DFT results

DFT-r2SCAN gives Ca3Al3N5 (P-1) an effective electron mass at 18° to the [111] direction of 0.35 m0, an effective electron mass at 16° to the [1−10] direction of 0.38 m0 and an effective electron mass at 5° to the [11−1] direction of 0.49 m0.